Computed values

Crystal & Case & Theory & Remark & Isotropic static electronic polarizability [Å³] \\
\hline
gaseous AlMe2(OSiMe3) & name: dimethyl(trimethylsiloxo)aluminium & ωB97M-V without VV10//ωB97X-D3(BJ) & not checked against measurements & 17.1 \\